- interfacial P in the Ru(0001)/Ti(0001) coincidence cell, one solute atom per 1.01 nm², matched at 16:13 surface cells, rotated by 13.9°, Ti strained by 2.2% and 2.2%: RPBE (remark: the same calculation in r2SCAN missed its lab check; an idealized interface, with no sites tried inside the Ti; a lower structure may exist; the conductor would break within itself first) Rice-Wang change in the work of separation per solute atom (negative if embrittling) (solute on the Ru fracture surface) -1.00 eV
- Ru substituting for Si at the (114)[1-10] symmetric tilt grain boundary in C11b MoSi2, one solute atom per 0.81 nm²: DFT (PBEsol) (remark: not checked against measurements; the fracture surfaces are metastable) Rice-Wang change in the work of separation per solute atom (negative if embrittling) (solute left where the cleavage finds it) 1.96 eV
- O at the Σ13 (510)[001] symmetric tilt grain boundary in bcc W, one solute atom per 0.77 nm²: RPBE (remark: only its sign in r2SCAN was checked against measurements; the fracture surfaces are metastable) Rice-Wang change in the work of separation per solute atom (negative if embrittling) (solute at its most stable site on either fracture surface) -2.19 eV
- Cu replacing Ni at the coincidence-site interface joining the (110) face of NiAl to the N-terminated (000-1) face of wurtzite AlN, one solute atom per 0.93 nm², matched at 8:11 surface cells, rotated by 12.4°, AlN strained by 3.7% and -2.7%: DFT (PBEsol) (remark: the same calculation in r2SCAN missed its lab check; an idealized interface, with no sites tried inside the AlN; the conductor would break within itself first; includes a transfer of charge that parted faces wouldn't have) Rice-Wang change in the work of separation per solute atom (negative if embrittling) (solute on the AlN fracture surface) -0.17 eV